DFT results

Compound & Symmetry & System & Method & Remark & Directionally averaged hole effective mass (harmonic mean) [m0] \\
\hline
HfTi$_{3}$O$_{8}$ & No. 6 & (001) in-plane biaxial strain of +1% & SCAN & - & 3.008 \\
In2GaAlS6 & Cm & - & PBE+D3 & - & 1.050 \\
La$_{5}$YO$_{9}$ & No. 8 & (010) in-plane biaxial strain of -1.2% & DFT-PBEsol & doubtful & 2.373 \\
Cs2SnClI5 & I4mm & - & DFT-PBE & doubtful & 0.974 \\